Relaxed structures from a DFT study of interstitial H near the interface of HfO2 on Si(001)

They can include metastable forms and reference structures, such as a clean host or a free molecule. Learned potentials proposed many of the starting structures, and made any amorphous part.

A periodic cell (H5Hf39O90Si104, charge -1), relaxed in r2SCAN:
238
Lattice="10.8885 0 0 0 10.8885 0 -0.3885 -0.5417 31.6355" pbc="T T T"
O 1.351 9.327 0.141
O 1.222 4.13 0.257
Si 7.642 8.337 0.362
Si 0.176 10.45 0.399
Si 5.365 10.676 0.421
Si 2.43 3.047 0.533
Si 7.471 3.146 0.717
Si 5.857 4.94 0.711
Si 0.007 5.164 0.652
Si 2.407 8.197 0.687
Si 1.255 1.286 1.669
Si 9.338 9.42 1.664
Si 6.552 1.305 1.822
Si 9.327 3.993 1.915
Si 4.01 4.076 1.91
Si 6.709 6.763 1.894
Si 3.941 9.474 1.884
Si 1.163 6.72 1.97
Si 10.748 2.572 3.132
Si 8.03 10.816 3.069
Si 2.566 -0.007 3.179
Si 2.631 5.417 3.247
Si 5.297 8.094 3.231
Si 10.639 8.118 3.199
Si 5.242 2.628 3.275
Si 8.071 5.44 3.289
Si 9.371 1.247 4.498
Si 1.235 3.99 4.494
Si 1.163 9.496 4.521
Si 6.682 9.495 4.52
Si 3.896 1.296 4.63
Si 6.644 4.041 4.574
Si 3.925 6.782 4.63
Si 9.39 6.777 4.661
Si 8.016 2.6 5.841
Si 5.306 -0.061 5.916
Si 10.709 -0.055 5.92
Si 2.541 2.676 5.948
Si -0.054 5.384 5.867
Si 2.526 8.148 5.92
Si 8.001 8.153 5.942
Si 5.284 5.395 5.954
Si 9.639 3.764 7.02
Si 1.188 1.301 7.282
Si 6.648 1.317 7.291
Si 3.907 4.044 7.314
Si 1.207 6.76 7.311
Si 6.571 6.856 7.279
Si 3.905 9.5 7.277
Si 9.357 9.493 7.317
H 8.666 4.747 7.898
Si 2.565 -0.033 8.61
Si 5.283 2.682 8.649
Si 7.99 -0.032 8.676
Si 10.771 2.637 8.66
Si 2.56 5.415 8.688
Si 10.717 8.123 8.655
Si 5.226 8.154 8.65
Si 7.762 5.698 8.853
Si 3.887 1.328 10.006
Si 9.355 1.352 10.015
Si 1.175 4.048 10.037
Si 6.596 4.083 10.03
Si 3.928 6.779 10.047
Si 1.211 9.502 9.984
Si 6.59 9.494 10.026
Si 9.368 6.827 10.091
Si -0.136 -0.004 11.331
Si 8.016 2.759 11.336
Si 5.221 -0.021 11.375
Si 2.54 2.682 11.39
Si 5.274 5.403 11.414
Si 10.719 5.412 11.402
Si 7.934 8.122 11.394
Si 2.55 8.155 11.362
Si 6.564 1.452 12.621
Si 9.337 9.533 12.608
Si 3.904 4.044 12.75
Si 1.227 6.782 12.728
Si 1.183 1.334 12.787
Si 9.356 4.07 12.792
Si 6.612 6.741 12.82
Si 3.873 9.496 12.784
Si 7.975 0.092 13.817
Si 10.673 8.163 13.95
Si 5.256 2.707 14.134
Si 2.616 5.43 14.108
Si 5.209 8.1 14.144
Si 2.532 -0.018 14.185
Si -0.134 2.74 14.165
Si 7.985 5.384 14.207
Si 6.676 9.616 15.147
Si 9.229 1.35 15.318
Si 9.464 6.778 15.408
Si 1.107 9.43 15.423
Si 1.295 4.104 15.533
Si 3.953 1.311 15.568
Si 6.583 4.033 15.607
Si 3.911 6.739 15.643
Si 8.107 8.357 16.421
Si 10.318 -0.272 16.551
Si 0.329 5.882 16.724
Si 1.971 7.635 16.661
Si 5.549 -0.003 16.751
Si 7.667 2.311 16.8
Si 2.908 2.975 16.895
Si 5.138 5.216 17.103
O 9.169 9.502 17.201
O 6.625 1.12 17.346
O 6.978 7.664 17.328
O 4.027 4.029 17.59
O 10.587 0.433 18.023
H 8.35 2.866 17.997
O 5.004 9.897 17.97
H 2.152 8.077 18.064
O -0.029 5.442 18.241
O 2.357 2.34 18.306
O 5.735 5.768 18.534
Hf 5.971 8.009 19.023
Hf 9.221 10.237 19.301
O 7.71 8.99 19.409
Hf 0.986 1.404 19.455
O 1.668 10.304 19.544
O 3.904 7.897 19.579
Hf 3.673 10.005 19.7
O 10.568 2.849 19.786
O 8.078 0.904 19.884
O 4.317 1.071 19.934
O 8.568 6.159 19.851
O 5.962 3.02 20.031
Hf 10.108 4.869 19.973
Hf 3.924 3.179 20.179
O 10.108 8.753 20.306
Hf 6.82 4.968 20.434
O 2.472 4.57 20.48
O 5.483 9.742 20.626
O 8.494 3.783 20.652
O 6.509 7.14 20.745
O 10.48 0.387 20.783
Hf 6.237 0.915 20.768
O 4.807 5.072 21.044
O 2.074 1.977 21.068
Hf 3.334 6.628 21.133
Hf 8.374 7.858 21.17
Hf 9.205 2.019 21.377
O 0.345 5.287 21.548
Hf 0.855 9.592 21.475
O 1.517 7.657 21.576
O 2.948 10.078 21.635
O 7.625 9.902 21.888
O 7.308 1.951 22.183
O 4.032 2.898 22.226
Hf 1.664 3.819 22.282
O 4.416 7.678 22.33
O 9.14 6.362 22.418
O 6.897 4.955 22.488
O 5.242 0.489 22.643
O -0.229 2.836 22.559
Hf 3.197 0.882 22.736
Hf 5.698 9.125 22.748
O 3.033 5.446 22.932
O 10.189 8.749 22.858
Hf 0.164 6.777 23.001
Hf 5.013 4.539 23.212
O 7.414 7.97 23.246
O 1.073 -0.23 23.26
O 9.218 0.781 23.403
O 2.04 2.271 23.682
Hf 8.621 9.764 23.718
Hf 7.839 6.014 24.016
Hf 0.208 1.493 24.088
Hf 6.791 1.497 24.095
O 0.868 5.053 24.064
O 1.645 7.743 24.343
O 5.973 3.249 24.387
O 6.673 10.365 24.425
O 3.308 -0.232 24.491
O 5.733 5.999 24.512
O 9.942 6.666 24.841
O 4.968 8.601 24.752
Hf 2.623 6.006 24.953
O 3.669 4.254 25.092
O 8.554 4.426 25.218
Hf 1.664 9.591 25.264
O 0.259 2.873 25.542
O 5.144 1.344 25.608
O 8.858 9.625 25.708
O 0.73 0.414 25.794
O 7.999 1.521 25.769
Hf 10.527 4.818 25.774
O 7.661 7.053 25.838
Hf 4.785 10.283 25.898
Hf 5.685 7.267 26.093
Hf 4.396 3.007 26.407
O 3.674 6.843 26.488
O 1.424 5.679 26.554
Hf 9.419 7.781 26.573
O 0.351 8.726 26.718
O 3.055 9.504 26.784
Hf 7.818 3.288 26.86
O 5.962 4.186 26.893
O 6.231 9.202 27.051
Hf 8.018 -0.135 27.322
O 2.523 2.7 27.343
Hf 0.493 1.835 27.362
O 9.795 3.393 27.362
O 9.903 6.004 27.516
O 9.829 0.508 27.866
O 4.507 0.32 27.95
O 7.112 1.698 28.032
Hf 2.372 6.682 28.133
O 6.13 6.732 28.102
O 8.911 8.908 28.217
O 1.446 0.229 28.548
O 7.846 4.325 28.746
O 3.702 5.283 28.674
Hf -0.06 9.729 28.692
O 4.753 2.948 28.76
Hf 3.13 9.939 28.82
Hf 5.88 4.891 28.883
Hf 10.118 4.637 29.028
O 1.641 8.471 28.993
O 0.55 2.982 29.094
O 6.939 -0.455 29.194
Hf 2.527 3.621 29.161
O 1.227 5.376 29.184
O 4.351 8.4 29.205
Hf 6.343 8.47 29.185
Hf 5.649 1.164 29.291
O 7.473 7.317 30.461
O 10.228 10.233 30.517
O 4.424 -0.077 30.63
O 2.801 2.407 30.727
O 5.382 4.85 30.793
H 7.287 2.264 30.867
O 9.798 5.11 30.92
H 2.674 6.977 31.166
O 6.082 8.976 31.546

A periodic cell (H5Hf39O90Si104, net moment 1 μB), relaxed in r2SCAN:
238
Lattice="10.8885 0 0 0 10.8885 0 -0.3885 -0.5417 31.6355" pbc="T T T"
O 1.358 9.337 0.144
O 1.218 4.133 0.265
Si 7.65 8.352 0.361
Si 0.179 10.457 0.389
Si 5.378 10.694 0.419
Si 2.429 3.052 0.525
Si 0.004 5.171 0.645
Si 7.478 3.156 0.715
Si 5.86 4.948 0.705
Si 2.414 8.204 0.676
Si 1.257 1.292 1.662
Si 9.347 9.431 1.664
Si 6.562 1.318 1.826
Si 9.328 4.004 1.914
Si 4.012 4.081 1.902
Si 6.711 6.773 1.886
Si 3.949 9.482 1.873
Si 1.165 6.729 1.958
Si 10.751 2.579 3.126
Si 8.034 10.822 3.068
Si 2.57 -0.002 3.167
Si 2.634 5.425 3.235
Si 5.3 8.103 3.223
Si 10.646 8.126 3.192
Si 5.245 2.639 3.272
Si 8.072 5.45 3.282
Si 9.377 1.248 4.491
Si 1.245 3.995 4.482
Si 1.172 9.502 4.511
Si 6.686 9.499 4.515
Si 3.898 1.3 4.618
Si 6.649 4.052 4.567
Si 3.93 6.786 4.618
Si 9.393 6.783 4.649
Si 8.013 2.605 5.835
Si 5.308 -0.057 5.911
Si 10.716 -0.055 5.914
Si 2.546 2.68 5.941
Si -0.05 5.395 5.86
Si 2.532 8.153 5.914
Si 8.006 8.159 5.941
Si 5.284 5.399 5.952
Si 9.632 3.782 7.017
Si 1.196 1.301 7.276
Si 6.651 1.319 7.287
Si 3.907 4.047 7.309
Si 1.214 6.764 7.308
Si 6.574 6.859 7.277
Si 3.906 9.506 7.27
Si 9.361 9.5 7.312
H 8.665 4.749 7.891
Si 2.565 -0.032 8.614
Si 5.28 2.684 8.649
Si 7.994 -0.033 8.674
Si 10.774 2.641 8.659
Si 2.565 5.417 8.687
Si 10.718 8.129 8.655
Si 5.225 8.164 8.652
Si 7.769 5.685 8.853
Si 3.886 1.328 10.007
Si 9.356 1.353 10.012
Si 1.18 4.053 10.035
Si 6.596 4.078 10.034
Si 3.928 6.782 10.047
Si 1.212 9.506 9.987
Si 6.595 9.5 10.027
Si 9.37 6.825 10.087
Si -0.135 -0.001 11.338
Si 8.019 2.76 11.346
Si 5.222 -0.023 11.383
Si 2.539 2.684 11.397
Si 5.269 5.406 11.42
Si 10.717 5.411 11.411
Si 7.935 8.128 11.402
Si 2.553 8.158 11.37
Si 6.571 1.447 12.629
Si 9.344 9.533 12.615
Si 1.228 6.782 12.732
Si 1.186 1.333 12.795
Si 3.904 4.043 12.756
Si 9.356 4.069 12.802
Si 6.614 6.74 12.824
Si 3.875 9.495 12.791
Si 7.977 0.082 13.829
Si 10.676 8.162 13.965
Si 5.259 2.708 14.142
Si 2.62 5.429 14.117
Si 2.535 -0.021 14.196
Si -0.133 2.737 14.175
Si 7.987 5.38 14.217
Si 5.209 8.098 14.153
Si 6.675 9.611 15.157
Si 9.232 1.345 15.325
Si 9.461 6.777 15.42
Si 1.112 9.429 15.435
Si 1.294 4.102 15.535
Si 3.955 1.312 15.572
Si 6.585 4.033 15.616
Si 3.91 6.738 15.652
Si 8.102 8.354 16.436
Si 10.318 -0.276 16.562
Si 0.327 5.878 16.733
Si 1.972 7.632 16.674
Si 5.546 -0.005 16.758
Si 7.671 2.309 16.81
Si 2.903 2.971 16.898
Si 5.134 5.214 17.111
O 9.169 9.496 17.202
O 6.627 1.118 17.341
O 6.964 7.659 17.325
O 4.021 4.028 17.578
O 10.581 0.433 18.026
H 8.36 2.859 18.003
O 4.995 9.896 17.966
H 2.149 8.066 18.077
O -0.025 5.432 18.244
O 2.346 2.33 18.296
O 5.727 5.764 18.538
Hf 5.966 8.006 19.037
Hf 9.219 10.235 19.311
O 7.711 8.985 19.403
Hf 0.985 1.403 19.465
O 1.664 10.299 19.541
O 3.9 7.893 19.577
Hf 3.667 10.003 19.704
O 10.565 2.845 19.787
O 8.564 6.153 19.844
O 8.076 0.904 19.882
O 4.319 1.066 19.931
O 5.965 3.017 20.027
Hf 10.103 4.864 19.981
Hf 3.931 3.173 20.199
O 10.108 8.747 20.303
Hf 6.821 4.961 20.442
O 2.473 4.562 20.483
O 5.483 9.732 20.619
O 8.494 3.78 20.662
O 10.478 0.382 20.786
Hf 6.237 0.905 20.77
O 6.509 7.136 20.75
O 2.077 1.973 21.071
O 4.808 5.064 21.05
Hf 3.33 6.621 21.135
Hf 8.377 7.854 21.172
Hf 9.201 2.013 21.385
O 0.346 5.284 21.549
Hf 0.852 9.585 21.477
O 1.516 7.651 21.576
O 2.945 10.074 21.634
O 7.626 9.899 21.881
O 7.301 1.946 22.183
O 4.041 2.886 22.235
Hf 1.66 3.815 22.286
O 4.413 7.675 22.328
O 9.138 6.354 22.412
O 6.896 4.947 22.492
O 5.239 0.474 22.642
O -0.229 2.832 22.56
Hf 3.195 0.873 22.743
Hf 5.698 9.117 22.747
O 3.032 5.441 22.931
O 10.183 8.743 22.851
Hf 0.16 6.773 23
Hf 5.013 4.534 23.219
O 7.416 7.968 23.245
O 1.07 -0.239 23.263
O 9.217 0.779 23.398
O 2.038 2.265 23.683
Hf 8.62 9.763 23.715
Hf 7.837 6.013 24.015
Hf 0.206 1.487 24.089
Hf 6.786 1.493 24.095
O 0.865 5.048 24.062
O 1.639 7.739 24.343
O 5.978 3.25 24.401
O 6.676 10.361 24.426
O 3.302 -0.241 24.493
O 5.729 5.999 24.51
O 4.968 8.598 24.749
O 9.937 6.663 24.837
Hf 2.62 6.002 24.949
O 3.666 4.25 25.088
O 8.55 4.423 25.212
Hf 1.66 9.586 25.264
O 0.255 2.868 25.541
O 5.138 1.338 25.597
O 8.866 9.623 25.705
O 0.727 0.407 25.796
O 8 1.519 25.765
Hf 10.521 4.812 25.768
O 7.655 7.049 25.838
Hf 4.786 10.279 25.894
Hf 5.679 7.263 26.091
Hf 4.393 3.003 26.4
O 1.417 5.669 26.549
O 3.667 6.839 26.488
Hf 9.412 7.777 26.57
O 0.351 8.716 26.728
Hf 7.81 3.292 26.85
O 3.057 9.494 26.785
O 5.952 4.192 26.89
O 6.234 9.204 27.047
Hf 8.016 -0.13 27.312
O 2.518 2.7 27.338
Hf 0.489 1.832 27.361
O 9.786 3.388 27.359
O 9.899 5.999 27.511
O 4.502 0.325 27.942
O 9.826 0.503 27.865
O 7.105 1.704 28.021
Hf 2.348 6.675 28.121
O 6.124 6.736 28.102
O 8.902 8.903 28.215
O 1.443 0.225 28.549
O 7.838 4.329 28.741
O 3.689 5.292 28.678
Hf -0.062 9.725 28.683
O 4.745 2.955 28.757
Hf 3.13 9.934 28.808
Hf 5.87 4.895 28.874
Hf 10.104 4.632 29.02
O 1.647 8.466 28.997
O 0.543 2.98 29.093
O 6.942 -0.443 29.189
Hf 2.52 3.623 29.151
O 1.213 5.373 29.183
O 4.382 8.436 29.234
Hf 6.366 8.479 29.172
Hf 5.642 1.168 29.278
O 7.485 7.33 30.468
O 10.222 10.23 30.514
O 4.438 -0.045 30.645
O 2.798 2.413 30.724
O 5.379 4.855 30.791
H 7.309 2.275 30.873
O 9.787 5.109 30.918
H 2.681 6.981 31.159
O 6.103 9 31.566

A periodic cell (H5Hf39O90Si104, net moment 1 μB), relaxed in r2SCAN:
238
Lattice="10.8885 0 0 0 10.8885 0 -0.3885 -0.5417 31.6355" pbc="T T T"
O 1.328 9.337 0.15
O 1.193 4.137 0.271
Si 7.636 8.372 0.377
Si 0.16 10.468 0.396
Si 5.358 10.703 0.421
Si 2.408 3.063 0.534
Si 10.869 5.177 0.648
Si 7.448 3.173 0.723
Si 5.832 4.966 0.714
Si 2.389 8.207 0.682
Si 1.236 1.301 1.67
Si 9.326 9.461 1.688
Si 6.537 1.331 1.829
Si 9.304 4.013 1.921
Si 3.98 4.096 1.917
Si 6.694 6.785 1.891
Si 3.925 9.49 1.87
Si 1.136 6.737 1.966
Si 8.014 -0.027 3.092
Si 10.73 2.59 3.138
Si 2.548 0.003 3.171
Si 5.281 8.118 3.221
Si 10.62 8.135 3.204
Si 5.219 2.648 3.275
Si 2.59 5.432 3.258
Si 8.051 5.46 3.289
Si 9.358 1.285 4.53
Si 1.201 4.004 4.516
Si 1.153 9.508 4.517
Si 6.664 9.519 4.512
Si 3.874 1.306 4.62
Si 6.63 4.052 4.568
Si 3.906 6.799 4.614
Si 9.373 6.786 4.666
Si 5.288 -0.051 5.91
Si 10.694 -0.055 5.924
Si 2.524 2.682 5.944
Si 8.002 2.662 5.893
Si 5.253 5.398 5.939
Si 10.763 5.369 5.922
Si 2.511 8.155 5.921
Si 7.965 8.165 5.938
Si 9.401 3.982 7.25
Si 1.169 1.312 7.282
Si 6.639 1.317 7.284
Si 3.894 4.043 7.309
Si 1.193 6.757 7.309
Si 6.571 6.816 7.271
Si 3.903 9.498 7.267
Si 9.343 9.485 7.318
H 8.938 6.429 7.465
Si 8.115 5.509 8.531
Si 2.563 -0.02 8.615
Si 5.29 2.693 8.649
Si 7.99 -0.033 8.673
Si 10.729 2.668 8.654
Si 2.557 5.413 8.685
Si 5.229 8.143 8.652
Si 10.716 8.125 8.675
Si 6.68 4.104 9.949
Si 3.899 1.329 10.004
Si 9.366 1.339 10.018
Si 1.181 4.039 10.036
Si 3.926 6.774 10.044
Si 1.224 9.507 9.985
Si 6.602 9.486 10.021
Si 9.38 6.77 10.074
Si -0.121 -0.01 11.341
Si 8.033 2.765 11.33
Si 5.234 -0.032 11.378
Si 2.552 2.678 11.394
Si 5.321 5.404 11.367
Si 10.737 5.405 11.427
Si 7.945 8.095 11.379
Si 2.564 8.156 11.371
Si 6.589 1.441 12.615
Si 9.361 9.5 12.595
Si 3.949 4.038 12.72
Si 1.252 6.775 12.738
Si 1.201 1.325 12.795
Si 9.372 4.058 12.802
Si 6.626 6.73 12.815
Si 3.889 9.489 12.791
Si 7.995 0.061 13.807
Si 10.692 8.15 13.966
Si 5.279 2.7 14.131
Si 2.663 5.419 14.1
Si 5.224 8.089 14.147
Si 2.549 -0.028 14.196
Si -0.118 2.726 14.175
Si 8.001 5.37 14.211
Si 6.69 9.603 15.149
Si 9.246 1.325 15.309
Si 9.473 6.767 15.418
Si 1.126 9.422 15.435
Si 1.322 4.096 15.517
Si 3.971 1.308 15.566
Si 6.6 4.024 15.612
Si 3.93 6.73 15.649
Si 8.117 8.347 16.434
Si 10.331 10.603 16.561
Si 0.344 5.867 16.722
Si 1.988 7.622 16.667
Si 5.559 -0.012 16.752
Si 7.688 2.296 16.796
Si 2.919 2.966 16.895
Si 5.15 5.207 17.11
O 9.184 9.487 17.202
O 6.643 1.109 17.334
O 6.976 7.659 17.324
O 4.036 4.022 17.577
O 10.59 0.431 18.023
H 8.385 2.842 17.986
O 5.005 9.894 17.962
H 2.165 8.052 18.071
O -0.009 5.415 18.232
O 2.355 2.325 18.29
O 5.742 5.76 18.536
Hf 5.976 8.004 19.035
Hf 9.228 10.234 19.309
O 7.718 8.985 19.404
Hf 0.995 1.401 19.463
O 1.672 10.297 19.54
O 3.91 7.891 19.577
Hf 3.677 10.003 19.703
O 10.574 2.842 19.785
O 8.578 6.154 19.844
O 8.085 0.903 19.881
O 4.329 1.065 19.929
O 5.974 3.017 20.029
Hf 10.115 4.862 19.973
Hf 3.94 3.172 20.202
O 10.115 8.747 20.304
Hf 6.83 4.96 20.443
O 2.48 4.561 20.483
O 5.49 9.73 20.62
O 8.504 3.78 20.658
O 6.518 7.133 20.747
O 10.486 0.381 20.784
Hf 6.246 0.901 20.771
O 2.086 1.972 21.07
O 4.815 5.064 21.05
Hf 3.338 6.621 21.136
Hf 8.384 7.854 21.172
Hf 9.21 2.013 21.383
O 0.35 5.284 21.546
Hf 0.86 9.585 21.477
O 1.523 7.651 21.578
O 2.953 10.074 21.634
O 7.629 9.902 21.884
O 7.31 1.946 22.182
O 4.048 2.885 22.238
Hf 1.665 3.815 22.285
O 4.421 7.673 22.328
O 9.142 6.356 22.415
O 6.903 4.95 22.492
O 5.246 0.475 22.642
O -0.222 2.832 22.559
Hf 3.201 0.873 22.744
Hf 5.702 9.119 22.751
O 3.038 5.44 22.933
O 10.189 8.744 22.853
Hf 0.165 6.773 23.001
Hf 5.02 4.534 23.221
O 7.42 7.97 23.245
O 1.077 -0.237 23.261
O 9.224 0.779 23.398
O 2.043 2.266 23.683
Hf 8.625 9.764 23.717
Hf 7.841 6.016 24.017
Hf 0.212 1.487 24.09
Hf 6.79 1.495 24.094
O 0.868 5.048 24.062
O 1.643 7.737 24.345
O 5.993 3.255 24.4
O 6.679 10.362 24.43
O 3.306 -0.243 24.493
O 5.732 6 24.512
O 9.94 6.664 24.839
O 4.972 8.598 24.752
Hf 2.623 6 24.951
O 3.671 4.247 25.092
O 8.552 4.427 25.214
Hf 1.663 9.585 25.267
O 0.257 2.868 25.543
O 5.135 1.344 25.592
O 8.869 9.624 25.706
O 0.731 0.408 25.796
O 8.001 1.52 25.765
Hf 10.522 4.812 25.77
O 7.657 7.052 25.841
Hf 4.79 10.282 25.895
Hf 5.681 7.264 26.096
Hf 4.387 3 26.409
O 1.418 5.668 26.549
O 3.667 6.84 26.49
Hf 9.416 7.779 26.572
O 0.355 8.716 26.731
Hf 7.805 3.293 26.848
O 3.06 9.496 26.786
O 5.946 4.192 26.895
O 6.236 9.205 27.05
Hf 8.017 -0.13 27.313
O 2.515 2.7 27.345
Hf 0.486 1.833 27.363
O 9.782 3.389 27.359
O 9.899 5.999 27.512
O 4.502 0.33 27.94
O 9.827 0.502 27.867
O 7.103 1.704 28.019
Hf 2.345 6.677 28.122
O 6.126 6.737 28.109
O 8.903 8.904 28.217
O 1.441 0.227 28.553
O 7.834 4.329 28.742
O 3.685 5.293 28.678
Hf -0.063 9.727 28.691
O 4.741 2.956 28.767
Hf 3.131 9.938 28.81
Hf 5.866 4.895 28.88
Hf 10.099 4.632 29.022
O 1.648 8.47 29.001
O 0.539 2.982 29.094
O 6.941 -0.441 29.193
Hf 2.514 3.626 29.158
O 1.209 5.375 29.185
O 4.382 8.44 29.237
Hf 6.366 8.482 29.177
Hf 5.643 1.17 29.28
O 7.487 7.349 30.485
O 10.209 10.239 30.517
O 4.427 -0.038 30.642
O 2.784 2.425 30.737
O 5.364 4.867 30.796
H 7.272 2.294 30.879
O 9.773 5.115 30.917
H 2.653 6.981 31.166
O 6.087 9.011 31.574

A periodic cell (H5Hf39O90Si104, net moment 1 μB), relaxed in r2SCAN:
238
Lattice="10.8885 0 0 0 10.8885 0 -0.3885 -0.5417 31.6355" pbc="T T T"
O 1.332 9.339 0.156
O 1.194 4.139 0.272
Si 7.639 8.375 0.38
Si 0.163 10.47 0.398
Si 5.361 10.706 0.426
Si 2.408 3.065 0.537
Si 10.87 5.18 0.649
Si 7.45 3.172 0.732
Si 5.833 4.966 0.719
Si 2.395 8.21 0.685
Si 1.237 1.304 1.673
Si 9.329 9.467 1.69
Si 6.539 1.33 1.838
Si 9.306 4.019 1.926
Si 3.978 4.098 1.922
Si 6.698 6.787 1.893
Si 3.929 9.494 1.878
Si 1.142 6.739 1.966
Si 8.016 -0.028 3.105
Si 10.727 2.59 3.14
Si 2.549 0.007 3.175
Si 5.285 8.117 3.225
Si 10.63 8.142 3.2
Si 5.221 2.651 3.278
Si 2.589 5.433 3.267
Si 8.056 5.469 3.296
Si 9.356 1.292 4.539
Si 1.201 3.995 4.522
Si 1.154 9.511 4.524
Si 6.669 9.509 4.525
Si 3.878 1.307 4.622
Si 6.631 4.056 4.569
Si 3.92 6.791 4.619
Si 9.391 6.8 4.662
Si 5.296 -0.046 5.912
Si 10.696 -0.046 5.928
Si 2.532 2.684 5.949
Si 8.004 2.679 5.9
Si 5.273 5.404 5.949
Si 10.764 5.371 5.914
Si 2.534 8.163 5.912
Si 7.988 8.167 5.948
H 10.792 7.917 6.924
Si 1.161 1.328 7.284
Si 6.628 1.338 7.285
Si 3.907 4.043 7.31
Si 9.369 4.037 7.26
Si 1.217 6.754 7.284
Si 6.63 6.792 7.284
Si 3.919 9.496 7.268
Si 9.313 9.536 7.33
Si 2.559 -0.02 8.606
Si 10.712 2.696 8.643
Si 8.008 5.416 8.597
Si 5.255 8.13 8.64
Si 7.955 0.004 8.683
Si 5.273 2.685 8.652
Si 2.58 5.391 8.696
Si 10.692 8.147 8.661
Si 3.888 1.321 10.005
Si 9.357 1.357 10.013
Si 1.182 4.033 10.032
Si 6.657 4.077 9.97
Si 9.347 6.737 10.008
Si 3.941 6.77 10.036
Si 1.229 9.507 9.977
Si 6.591 9.492 10.018
Si -0.135 -0.009 11.325
Si 8.016 2.752 11.345
Si 7.944 8.089 11.345
Si 5.221 -0.039 11.38
Si 2.543 2.671 11.392
Si 5.308 5.393 11.375
Si 10.725 5.405 11.394
Si 2.564 8.142 11.357
Si 6.58 1.425 12.623
Si 9.355 9.489 12.575
Si 3.937 4.03 12.722
Si 1.239 6.768 12.718
Si 1.191 1.319 12.788
Si 9.363 4.062 12.789
Si 6.626 6.727 12.8
Si 3.876 9.482 12.785
Si 7.988 0.041 13.802
Si 10.687 8.145 13.952
Si 5.27 2.692 14.132
Si 2.645 5.412 14.091
Si 5.218 8.082 14.136
Si 2.538 -0.035 14.191
Si -0.128 2.725 14.163
Si 7.997 5.371 14.204
Si 6.681 9.591 15.146
Si 9.239 1.317 15.297
Si 9.469 6.766 15.411
Si 1.116 9.415 15.428
Si 1.311 4.09 15.513
Si 3.96 1.3 15.563
Si 6.595 4.021 15.605
Si 3.922 6.721 15.637
Si 8.11 8.341 16.431
Si 10.324 10.599 16.556
Si 5.552 -0.019 16.747
Si 0.338 5.863 16.717
Si 1.983 7.617 16.659
Si 7.682 2.289 16.785
Si 2.91 2.96 16.89
Si 5.142 5.201 17.104
O 9.174 9.486 17.197
O 6.636 1.104 17.325
O 6.975 7.648 17.325
O 4.029 4.015 17.57
O 10.584 0.426 18.018
H 8.384 2.832 17.974
O 5.002 9.887 17.96
H 2.164 8.051 18.062
O -0.018 5.413 18.227
O 2.345 2.321 18.285
O 5.731 5.755 18.531
Hf 5.97 7.999 19.031
Hf 9.222 10.231 19.305
O 7.711 8.982 19.402
Hf 0.989 1.397 19.46
O 1.667 10.294 19.538
O 3.903 7.888 19.575
Hf 3.672 9.999 19.701
O 10.569 2.839 19.783
O 8.573 6.15 19.844
O 8.079 0.899 19.878
O 4.324 1.062 19.926
O 5.969 3.013 20.027
Hf 10.11 4.859 19.97
Hf 3.935 3.169 20.202
O 10.109 8.744 20.302
Hf 6.824 4.956 20.441
O 2.475 4.558 20.481
O 5.484 9.727 20.619
O 8.499 3.776 20.655
O 6.512 7.128 20.743
O 10.48 0.378 20.782
Hf 6.241 0.897 20.769
O 4.81 5.06 21.049
O 2.081 1.97 21.067
Hf 3.333 6.618 21.134
Hf 8.378 7.851 21.169
Hf 9.205 2.01 21.38
O 0.344 5.28 21.544
Hf 0.854 9.581 21.476
O 1.518 7.648 21.576
O 2.947 10.071 21.632
O 7.623 9.9 21.882
O 7.305 1.942 22.18
O 4.043 2.882 22.236
Hf 1.66 3.812 22.283
O 4.416 7.67 22.327
O 9.137 6.354 22.415
O 6.898 4.948 22.491
O 5.24 0.472 22.641
O -0.228 2.828 22.558
Hf 3.195 0.87 22.742
Hf 5.696 9.116 22.75
O 3.033 5.437 22.932
O 10.185 8.742 22.852
Hf 0.16 6.77 23
Hf 5.016 4.532 23.22
O 7.414 7.967 23.243
O 1.073 -0.24 23.26
O 9.219 0.775 23.397
O 2.038 2.263 23.681
Hf 8.62 9.76 23.715
Hf 7.836 6.013 24.016
Hf 0.207 1.484 24.089
Hf 6.786 1.493 24.093
O 0.863 5.046 24.06
O 1.639 7.735 24.344
O 5.989 3.252 24.398
O 6.674 10.36 24.429
O 3.303 -0.247 24.492
O 5.727 5.997 24.512
O 9.936 6.662 24.838
O 4.968 8.595 24.753
Hf 2.619 5.997 24.95
O 3.666 4.244 25.091
O 8.548 4.424 25.213
Hf 1.66 9.582 25.266
O 0.252 2.866 25.542
O 5.131 1.342 25.592
O 8.865 9.621 25.705
O 0.728 0.405 25.796
O 7.997 1.518 25.765
Hf 10.518 4.809 25.769
O 7.653 7.049 25.84
Hf 4.787 10.279 25.894
Hf 5.677 7.261 26.096
Hf 4.384 2.998 26.409
O 1.414 5.664 26.548
O 3.663 6.836 26.49
Hf 9.412 7.776 26.571
O 0.352 8.713 26.731
Hf 7.802 3.292 26.848
O 3.058 9.493 26.786
O 5.942 4.19 26.896
O 6.233 9.203 27.049
Hf 8.014 -0.131 27.312
O 2.512 2.698 27.345
Hf 0.484 1.831 27.362
O 9.778 3.386 27.359
O 9.896 5.997 27.512
O 4.5 0.328 27.941
O 9.824 0.5 27.866
O 7.1 1.703 28.019
Hf 2.34 6.673 28.121
O 6.123 6.735 28.111
O 8.9 8.902 28.216
O 1.439 0.225 28.552
O 7.83 4.328 28.743
O 3.681 5.292 28.681
Hf -0.065 9.725 28.691
O 4.738 2.954 28.768
Hf 3.128 9.935 28.809
Hf 5.862 4.893 28.881
Hf 10.094 4.63 29.022
O 1.646 8.467 29.001
O 0.535 2.979 29.094
O 6.941 -0.442 29.192
Hf 2.511 3.624 29.159
O 1.205 5.372 29.184
O 4.384 8.444 29.241
Hf 6.368 8.481 29.178
Hf 5.64 1.168 29.28
O 7.49 7.353 30.488
O 10.213 10.238 30.518
O 4.43 -0.034 30.648
O 2.782 2.425 30.739
O 5.367 4.864 30.799
H 7.274 2.293 30.887
O 9.773 5.115 30.918
H 2.661 6.989 31.167
O 6.089 9.014 31.578
